Hf4InGaN2 (P-6m2, no. 187), As_N, 1 in every 8 substituted | r2SCAN+SOC | average DOS within approximately ±0.4 eV of the Fermi level: 0.324 states/eV per atom
V3S4 (P63/m), O substituting for S (6-fold site), 1 in 16 | N12 | average DOS within approximately ±0.4 eV of the Fermi level: 0.633 states/eV per atom
RuNi2Ga3 (P4/mmm, no. 123), Au_Ni, 1 in every 8 substituted | GGA-PBEsol | average DOS within approximately ±0.4 eV of the Fermi level: 0.435 states/eV per atom
Ti9VSi6 (P312, no. 149) | v2-sregTM | average DOS within approximately ±0.4 eV of the Fermi level: 0.677 states/eV per atom
Ti2Ir2NiCuAl2 (P-4m2, no. 115), neutral Ir_Ti, 32-atom supercell | GGA-PBEsol | average DOS within approximately ±0.4 eV of the Fermi level: 0.613 states/eV per atom
CaNbRh (P4/nmm, no. 129), Zr_Ca, 1 in every 8 substituted | r2SCAN meta-GGA | average DOS within approximately ±0.4 eV of the Fermi level: 0.695 states/eV per atom
CaCu3Ir4O12 (Im-3, no. 204), Au_Cu, 1 in every 6 substituted | PBEsol+U | average DOS within approximately ±0.4 eV of the Fermi level: 0.664 states/eV per atom
Cu6Zn (R-3) | HSE06 hybrid DFT | average DOS within approximately ±0.4 eV of the Fermi level: 0.234 states/eV per atom
purple plague (AuAl2) (Fm-3m), Re substituting for Au, 1 in 16 | BEEF-vdW (remark: doubtful) | average DOS within approximately ±0.4 eV of the Fermi level: 0.379 states/eV per atom
ordered FeGa0.5Al0.5 (Pm-3m, no. 221), Cu_Ga (site 1 of 2), 1 in every 8 substituted | GGA-PBEsol | average DOS within approximately ±0.4 eV of the Fermi level: 1.089 states/eV per atom | near-E_F spin polarization: -56.64 % | net spin magnetisation per cell: 12.24 μ_B | largest on-site spin moment: 1.106 μ_B
La3Al2 (P4/mbm, no. 127), Sr_La (6-fold site), 1 in every 18 substituted | SCAN+rVV10 | average DOS within approximately ±0.4 eV of the Fermi level: 1.113 states/eV per atom
Ge8Si5C3 (Cm, no. 8) | vdW-DF-cx | average DOS within approximately ±0.4 eV of the Fermi level: 0.130 states/eV per atom